Simulation summary

transition-state theory on r²SCAN+rVV10 run on individual Cu ad-atom on Cu(111) whose topmost layer has one in four atoms replaced by Ge (remark: not checked against measurements; the added element's arrangement is assumed; only a scale, as the barrier is under 3 kT) finished: single-path hopping rate in the most favourable direction at 250 °C = 1.5e+11 s⁻¹, single-path hopping rate in the most favourable direction at 400 °C = 2.6e+11 s⁻¹
transition-state theory on PBEsol run on isolated W adatom on Ru(0001) with 25% In in the top layer (remark: not checked against measurements; the added element's arrangement is assumed) finished: single-path hopping rate in the most favourable direction at 25 °C = 7.8e-28 s⁻¹, single-path hopping rate in the most favourable direction at 100 °C = 7.1e-20 s⁻¹, single-path hopping rate in the most favourable direction at 250 °C = 8.3e-11 s⁻¹, single-path hopping rate in the most favourable direction at 400 °C = 8.9e-06 s⁻¹
transition-state theory on PBEsol run on isolated Ru adatom on W(110) with 25% Co in the top layer (remark: not checked against measurements; the added element's arrangement is assumed) finished: single-path hopping rate in the most favourable direction at 25 °C = 3.1e-05 s⁻¹, single-path hopping rate in the most favourable direction at 100 °C = 0.076 s⁻¹, single-path hopping rate in the most favourable direction at 250 °C = 560 s⁻¹, single-path hopping rate in the most favourable direction at 400 °C = 79000 s⁻¹